Computed values

HI(ads) on NiAl(100) with Al termination
functional: rev-vdW-DF2
remark: some starts fell apart, so it may be short-lived
change in zero-point energy upon adsorption: 0.01 eV
sum of net atomic Bader charges over the adsorbate: -0.11 e
work function change upon adsorption at one adsorbate per 1.0 nm²: -0.23 eV
highest harmonic wavenumber of the adsorbate: 1910 cm^-1

α-quartz silica (space group P3221), S_O-Sn_Si pair, charge +3, spin 1/2, about C1 symmetry, nucleus: O with 2 Si at 1.62 Å, 2.86 Å from the atom with the most spin
functional: HSE06
¹⁷O principal hyperfine coupling constant (smallest in magnitude): -11.5 MHz
¹⁷O principal hyperfine coupling constant (middle by magnitude): -11.5 MHz
largest-magnitude principal value of the ¹⁷O hyperfine tensor: -21.2 MHz
core-polarization contribution to the ¹⁷O isotropic hyperfine coupling constant: 2.23 MHz

hydrogenated a-Si containing 10 atomic percent hydrogen (represented by H12Si108), reaction Si-H + HBr → Si-Br + H2 of one molecule with one Si-H bond, at the bond with the most stable TS found
functional: r2SCAN+rVV10
remark: barely checked against measurements; a learned potential made the glass; probably about 0.2 eV too low, to judge by coupled cluster on molecules; the molecule may have easier ways to react; a higher saddle may lie on the way
activation energy E_a from the lowest-energy pre-reaction state at the bond: 0.17 eV

hydroxylated anatase TiO2(001) with 4.7 terminal OH/nm², reaction O-H* + Ti(OMe)4 → O-Ti(OMe)3* + MeOH (first ligand exchange), A = 1.28 nm² per surface cell
functional: r2SCAN+rVV10
difference in zero-point energy between the transition state and the adsorbed state: 0.04 eV
change in the transition-state energy on including ZPE, versus separated reactants: 0.07 eV
change in zero-point energy on adsorption, before reaction: 0.03 eV
ZPE(separated products) − ZPE(separated reactants): -0.01 eV

an extra Be atom in amorphous Ta50C25N25, relaxed from the largest voids, mean over sites
functional: PBEsol on r2SCAN geometries
remark: the same calculation in r2SCAN missed its lab check; a learned potential made the glass; the glass settled further at some sites; single hops understate the barrier to diffusion
minimum migration energy for one hop: 1.35 eV

hydroxylated rutile SnO2(110) with 4.7 terminal and 4.7 bridging OH groups per nm², reaction OH* + NH3 → NH2* + H2O (surface group's replacement), A = 1.29 nm² per surface cell
functional: HSE06-D3(BJ)//r2SCAN+rVV10
remark: not checked against measurements; sensitive to the slab's thickness
reactant adsorption energy (negative if bound): -0.58 eV
reaction energy to the adsorbed product state, referenced to the separated reactants, before desorption: -0.28 eV

wurtzite CdSe (space group P63mc), interstitial Ag
functional: DD-RSH-CAM
remark: a lower state may be missing; this method missed its lab check
most positive thermodynamically stable charge state: 1 e
minimum stable charge q_min: 0.00 e

the reaction SiH4* → SiH3* + H* on Si-terminated tetragonal MoSi2(112) precovered with 4.8 Cl per nm², 1.24 nm² cell
functional: optB88-vdW//rev-vdW-DF2
remark: not checked against measurements; the surface itself rearranges; the layer rearranges into a higher form than its reference, and a lower one may exist
reaction energy with each species adsorbed separately: -0.27 eV